Crystal & Symmetry & Functional & Remark & Energy of formation [eV per atom] \\
\hline
Pd4Cd3Ag2 & Immm & MS-PBEl & doubtful: it includes the strain energy of another functional's geometry & -0.23 \\
S1 Sb2 Se1 Te1 & C2/m, monoclinic & rVV10 & - & -0.26 \\
Ga$_{3}$Al$_{3}$P$_{2}$As$_{4}$ & No. 6 & hybrid DFT (HSE06) & - & -0.56 \\
Cs$_{2}$KRhCl$_{6}$ & No. 225 & DFT (r2SCAN) & - & -1.76 \\
NbTe2 & P-6m2 & DFT (LDA) & doubtful: it includes the strain energy of another functional's geometry & -0.46 \\
MoVS$_{3}$Se & No. 8 & DFT (LDA) & doubtful: it includes the strain energy of another functional's geometry & -1.00 \\
Sr$_{4}$SnPbS$_{6}$ & No. 5 & SevenNet-l3i5 (machine-learned potential) & - & -1.58 \\
ordered Zn$_{0.5}$Cd$_{0.5}$SnAs$_{2}$ & No. 1 & MACE-MPA-0 (machine-learned potential) & - & -0.16 \\
CuCd2GaTeS3 & Cm & hybrid DFT (HSE06) & - & -0.62 \\
Y2Co2Ga & C2/c & DFT (LDA) & doubtful: it includes the strain energy of another functional's geometry & -0.41 \\
PdTeI$_{2}$ & No. 11 & TM & doubtful: it includes the strain energy of another functional's geometry & -0.41 \\
Zr$_{2}$VTe$_{6}$ & No. 12 & DFT (LDA) & doubtful: it includes the strain energy of another functional's geometry & -0.65 \\